{"compound": "Ti63Fe", "space_group": "Fmm2", "method": "r2SCAN", "remark": "the magnetic order is undecided", "net magnetization [μB per atom]": 0.0}
{"compound": "InAl7Si16O40(O2)4", "space_group": "P1", "method": "r²SCAN+rVV10", "net magnetization [μB per atom]": 0.0}
{"compound": "LaBN2", "space_group": "P-1", "method": "r²SCAN+rVV10", "net magnetization [μB per atom]": 0.0}
{"compound": "Co5Ga6", "space_group": "Immm", "method": "r2SCAN", "net magnetization [μB per atom]": 0.0}
{"compound": "La24Al7TiO48", "space_group": "Cm", "method": "HSE06", "remark": "the magnetic order is undecided", "net magnetization [μB per atom]": 0.0}
{"compound": "AlTeBr", "space_group": "Pnnm", "method": "r²SCAN+rVV10", "net magnetization [μB per atom]": 0.0}
{"compound": "Bi3Te4", "space_group": "R-3m", "method": "LDA", "net magnetization [μB per atom]": 0.0}
{"compound": "Ca4YTe5", "space_group": "I4/mmm", "method": "r²SCAN+rVV10", "net magnetization [μB per atom]": 0.0}
{"compound": "K2SnSe3", "space_group": "P21/c", "method": "r2SCAN", "net magnetization [μB per atom]": 0.0}
{"compound": "ScIn3N4", "space_group": "Cm", "method": "r2SCAN", "net magnetization [μB per atom]": 0.0}
{"compound": "Ca2Ge7O16", "space_group": "P-4b2", "method": "HSE06", "net magnetization [μB per atom]": 0.0}
{"compound": "Ca2Hg", "space_group": "Pnma", "method": "r2SCAN", "net magnetization [μB per atom]": 0.0}
{"compound": "kanonaite (MnAlSiO5)", "method": "r2SCAN", "net magnetization [μB per atom]": 0.0}
{"compound": "La7Y24VO48", "space_group": "R-3", "method": "HSE06", "remark": "the magnetic order is undecided", "net magnetization [μB per atom]": 0.0}
{"compound": "Na2MgAlF7", "space_group": "Imma", "method": "r²SCAN+rVV10", "net magnetization [μB per atom]": 0.0}
{"compound": "alpha-Ga4GeO8", "method": "r²SCANh", "net magnetization [μB per atom]": 0.0}
{"compound": "Ni3Cu4Zn", "space_group": "P4/mmm", "method": "r2SCAN", "net magnetization [μB per atom]": 0.0}
{"compound": "Hf2Zr2C3", "space_group": "P4/mmm", "method": "r2SCAN", "net magnetization [μB per atom]": 0.0}
{"compound": "Sc3MoN4", "space_group": "P2/c", "method": "r²SCANh", "net magnetization [μB per atom]": 0.0}
{"compound": "Sr2(O2)F2", "space_group": "C2/m", "method": "HSE06", "net magnetization [μB per atom]": 0.0}
{"compound": "β-MoB2", "space_group": "R-3m", "method": "r2SCAN", "net magnetization [μB per atom]": 0.0}
{"compound": "Al32AsN31", "space_group": "P-43m", "method": "r2SCAN", "net magnetization [μB per atom]": 0.0}
{"compound": "α-PdBi2", "method": "PBEsol", "net magnetization [μB per atom]": 0.0}
{"compound": "kesterite Cu2ZnSnS4", "method": "HSEsol", "net magnetization [μB per atom]": 0.0}
{"compound": "K4Ni3O6", "space_group": "P1", "method": "r²SCAN+U", "net magnetization [μB per atom]": 0.0}
{"compound": "Li23AgMn4Cl32", "space_group": "C2/m", "method": "r²SCAN+U", "remark": "the magnetic order is undecided", "net magnetization [μB per atom]": 0.0}
{"compound": "Y3As2S", "space_group": "Immm", "method": "r2SCAN", "net magnetization [μB per atom]": 0.0}
{"compound": "Hf6CN2", "space_group": "C2/m", "method": "r2SCAN", "net magnetization [μB per atom]": 0.0}
{"compound": "Tl2SeO4", "space_group": "Pnma", "method": "r2SCAN", "net magnetization [μB per atom]": 0.0}
{"compound": "C3AsN3F8", "space_group": "C2/c", "method": "r²SCAN+rVV10", "net magnetization [μB per atom]": 0.0}
{"compound": "TaRu5", "space_group": "P-62m", "method": "LDA", "net magnetization [μB per atom]": 0.0}
{"compound": "Sr5Ga6O14", "space_group": "Cmc21", "method": "HSE06", "net magnetization [μB per atom]": 0.0}